reaction Ru(Me-amd)2(CO)2* + O* → Ru(Me-amd)2(CO)* + CO2* on Ru(10-15) precovered with 5.9 O per nm², 1.69 nm² cell, Me-amd: N,N'-dimethylacetamidinate
functional: RPBE//rev-vdW-DF2
remark: the layer rearranges into a higher form than its reference, and a lower one may exist; the search may have missed a lower arrangement of the layer; the barrier may be too low, as DFT didn't follow the whole path; DFT didn't follow the whole path
activation energy Ea (reference: reactants adsorbed separately): 1.68 eV